{"formula": "bare Mo(110)", "case": "O atom (bonded to C, and to Mo of the surface) of intact adsorbed Cr(CO)6, coverage 0.89 per nm²", "xc": "r2SCAN+rVV10", "O–C bond length [angstrom]": 1.28, "adsorbate–surface O–Mo bond length [angstrom]": 2.12, "perpendicular height above the outermost heavy atom of the adsorbate-free substrate [angstrom]": 2.2}
{"formula": "InGaZnO4", "sg": "#10", "case": "fluorine–lithium complex (F_i–Li_Zn), Ga and Zn ordered in rows, charge +1, spin 3/2, about C1 symmetry, nucleus: O with 2 Ga at 1.85 to 2.10 Å, 3.9 Å from the atom with the most spin", "xc": "r2SCAN on HSE06 geometries", "eQV_zz/h at the ¹⁷O nucleus [MHz]": -7.01, "local spin population from Voronoi analysis [electrons]": 0.519}
{"formula": "initially bare Si(100), with buckled dimers (p(2×2)), then modified (added HBr: 3.4 per nm²)", "case": "recoil ejection of H from the surface, kick along the outward normal to the H atom, which has 1 H-Si bond to the surface and lies 0.62 Å below the highest atom, 1.18 nm² cell at 0 K", "xc": "RPBE on r2SCAN geometries", "remark": "the same calculation in r2SCAN missed its lab check on differences between elements' cohesive energies", "E_removal (neutral H to infinite separation, unrelaxed) [eV]": 3.35}
{"formula": "Ga_Si substitutional defect near the SiO2/Al0.25Ga0.75N interface, polar-face model", "case": "amorphous SiO2 on Al0.25Ga0.75N(000-1) (N face), interface no. 2, 5.8 Å from the interface into the SiO2, site with 4 O nearest neighbours", "xc": "DFT-r2SCAN", "remark": "one site in one model; one charge is only metastable; includes a wider rearrangement of the stack; involves a charge at which the stack's own anions bond to each other; the same calculation in HSE06 missed its lab check", "defect transition level (+1/0) above E_V of Al0.25Ga0.75N [eV]": -0.07}
{"formula": "the gas-phase protolysis Ti(NH2)3I + NH3 → Ti(NH2)4 + HI", "xc": "r2SCAN-D4//ωB97X-D3(BJ)", "remark": "the same calculation in ωB97M-V missed its lab check on transition metals' reaction enthalpies", "enthalpy of reaction at 298 K [kJ mol⁻¹]": 97.1}
{"formula": "4H-SiC", "sg": "#186", "case": "nitrogen–sulfur complex (N_i–S_C), h configuration on the C sublattice, M(q = 0) = 1 μ_B, M(q = -1) = 0 μ_B, with the q = -1 state metastable", "xc": "HISS", "remark": "one charge is never the lowest (negative U)", "total mass-weighted distortion ΔQ (0/-1) [amu^½ Å]": 1.01, "max. atomic displacement, 0/-1 [angstrom]": 0.12}
{"formula": "an adatom of Li on free-standing monolayer 1T-HfS2", "xc": "DFT-HSE06", "stable charge state at midgap Fermi level [e]": 1, "upper limit of the stable charge-state range [e]": 1, "lower end of the range of stable charges [e]": 0.00}
{"formula": "gaseous SiMe2(SiH3)", "case": "name: dimethyl(silyl)silicon", "xc": "binary-encounter-Bethe (BEB) theory on G0W0 levels//ωB97X-D3(BJ)", "remark": "not checked against measurements", "energy of the electron-impact ionisation cross-section maximum [eV]": 62}